First-principles data

PBEsol gives Li$_{3}$TaO$_{4}$ (lithium orthotantalate) (I-42m, no. 121) (remark: without LO-TO splitting) a maximum zone-center phonon frequency (no LO-TO splitting) of 826 cm^-1.
r2SCAN predicts that NiPtTi$_{2}$Ge$_{2}$ (P-4m2, no. 115) has an effective mass of electrons of 0.95 m_e.
optB88-vdW gives PdP$_{2}$O$_{6}$ (Pmna, no. 53) (uniaxial ε_[100] = +3%, ε$_{⊥}$ = 0) a computed electronic band gap of 1.69 eV.
PBEsol predicts that Pb$_{3}$Si$_{5}$Ge$_{8}$ (R3m, no. 160) has a heat of formation of 0.20 eV/atom.
PBEsol gives GaNiIrBa (R3m, no. 160) a ⟨ρλ⟩ (orientational average) of 32.04 10⁻¹⁶ Ω m², a resistivity–mean free path product in the basal plane of 23.98 10⁻¹⁶ Ω m², a (ρλ)_c of 97.73 10⁻¹⁶ Ω m² and a Hill-averaged Poisson ratio of 0.373.
PBEsol gives Al5As2Sb3 (I-4m2) (+1% biaxial strain in the (001) plane) a lowest optical-branch frequency at the BZ center (negative for an imaginary mode) of 53.58 cm^-1, a lattice thermal conductivity at room temperature, averaged over x, y and z of 26.00 W/m·K, a lattice thermal conductivity perpendicular to the c axis at room temperature of 29.96 W/m·K and a κ$_{l}$,avg (300 K, no isotope scattering) of 26.37 W/m·K.
PET-OMat-S (machine-learned potential) gives Hg$_{2}$SeS (Cmmm, no. 65) a max. Γ phonon freq. (computed cell) of 246.0 cm^-1 and a ΔE$_{mix}$ vs. P42/mnm HgS and P42/mnm HgSe of 2.548 meV atom⁻¹.
MACE-MPA-0 (machine-learned potential) gives GaIrTiMg (F-43m, no. 216) a lowest optical-branch frequency at the BZ center (negative for an imaginary mode) of 140.3 cm^-1.
r2SCAN gives TaLaN$_{2}$O (Pmc2$_{1}$, no. 26) a lowest optical-branch frequency at the BZ center (negative for an imaginary mode) of 67.72 cm^-1, a lattice thermal conductivity at room temperature, averaged over x, y and z of 5.302 W/m·K and a κ$_{l}$,avg (300 K, no isotope scattering) of 5.304 W/m·K.
PBEsol gives Bi$_{2}$NbHf$_{3}$P$_{2}$ (P3m1, no. 156) a density of states N(E) averaged over approximately E$_{F}$ ± 0.2 eV of 0.342 states/eV per atom, a Hill shear modulus of 67.59 GPa, a VRH Young's modulus of 171.9 GPa, an elastic tensor component C$_{11}$ of 187.0 GPa, an elastic tensor component C$_{12}$ of 84.96 GPa and an elastic tensor component C$_{13}$ of 98.54 GPa.
MACE-MPA-0 (machine-learned potential) gives Ag$_{6}$TeO$_{6}$ (silver orthotellurate) (R-3, no. 148) (remark: without LO-TO splitting) a maximum zone-center phonon frequency (no LO-TO splitting) of 542 cm^-1.
vdW-DF-cx predicts that Au$_{5}$V (P2/m, no. 10) (remark: doubtful: it includes the strain energy of another functional's geometry) has a heat of formation of 0.03 eV/atom.
r2SCAN+SOC gives AgCsPo (P4/nmm, no. 129) ((001) in-plane biaxial strain of +3%, no out-of-plane cell relaxation) a computed electronic band gap of 0.20 eV.
PET-OMat-S (machine-learned potential) gives BiZn$_{3}$Ca$_{3}$As$_{2}$H$_{3}$ (R3, no. 146) a bulk modulus K of 46 GPa.
MACE-MPA-0 (machine-learned potential) predicts that Hg5AuCu2 (I4/mmm) has a Debye temperature derived from elastic moduli of 73.90 K.
PBEsol+SOC gives Co$_{2}$TaTiGe$_{2}$ (P4mm, no. 99) (fixed TiTaV$_{2}$Ge$_{2}$ cell) a density of states N(E) averaged over approximately E$_{F}$ ± 0.2 eV of 1.270 states/eV per atom, a maximum spin magnetic moment on a single atom of 0.618 Bohr magnetons and a maximum on-site orbital magnetic moment (absolute value) of 0.052 Bohr magnetons.
HSE12s gives PtRhY (Imma, no. 74) a computed electronic band gap of 0.00 eV.
PBEsol gives Si$_{3}$GeSn$_{2}$ (P3m1, no. 156) ((0001)-plane biaxial strain: -0.75%) a density of states N(E) averaged over approximately E$_{F}$ ± 0.2 eV of 0.026 states/eV per atom, an E$_{strained}$ − E$_{unstrained}$ of 1.310 meV atom⁻¹ and a mean biaxial stress (tension positive) of -1.130 GPa.
r2SCAN gives Zr6HfAl (P-6m2) (on the lattice of Ti6HfAl) a mean nearest-neighbour (NN) spacing of 2.870 Å and an average Zr-site bond length (12 nearest neighbors) of 2.930 Å.
HSE06 gives RhNb$_{3}$ (Pm-3n, no. 223) ((001)-plane biaxial strain: +0.75%) a density of states N(E) averaged over approximately E$_{F}$ ± 0.2 eV of 0.391 states/eV per atom, an E$_{strained}$ − E$_{unstrained}$ of 2.836 meV atom⁻¹ and a mean biaxial stress (tension positive) of 3.522 GPa.
HISS predicts that Ru$_{7}$Co (Fm-3m, no. 225) has a density of states N(E) averaged over approximately E$_{F}$ ± 0.2 eV of 0.745 states/eV per atom, a Hill shear modulus of 235.8 GPa, a VRH Young's modulus of 582.1 GPa, an elastic tensor component C$_{11}$ of 605.1 GPa, an elastic tensor component C$_{12}$ of 245.3 GPa and an elastic tensor component C$_{44}$ of 282.6 GPa.
r2SCAN predicts that InTl$_{2}$Sc$_{3}$Te$_{6}$ (C2/m, no. 12) has a heat of formation of -1.07 eV/atom.
r2SCAN predicts that CaRbCsCl$_{4}$ (I4mm, no. 107) ((001) in-plane biaxial strain of +2.4%, no out-of-plane cell relaxation) has a mean nearest-neighbour (NN) spacing of 2.906 Å, a minimum first-shell distance around Rb of 3.366 Å and a longest Rb bond length in the first coordination shell of 3.889 Å.
EAM (force field) gives AuAg$_{2}$Pd$_{6}$Mg$_{3}$ (C2/m, no. 12) ((001)-plane biaxial strain: -0.8%) (remark: doubtful: it relaxed to a cell whose proportions differ from the given one's by over 8%) a lowest optical-branch frequency at the BZ center (negative for an imaginary mode) of 54.35 cm^-1.